HfMo2C3 [P-3m1]
functional: HSE06
remark: doubtful: it includes the strain energy of another functional's geometry
formation energy: -0.24 eV/atom

La$_3$Tl$_3$S$_3$TeSe$_2$ [No. 8], under +3.6% shear between [100] and [010]
functional: r2SCAN+rVV10
strain energy per atom: 3.068 meV per atom
shear stress σ$_s$: 0.875 GPa

GeSiO$_4$ [No. 65]
functional: EV93
calculated E$_{gap}$: 3.51 eV

CdBi2PbO6 [R3]
functional: r2SCAN
remark: without LO-TO splitting
ω$_{max}$(Γ): 550 cm-1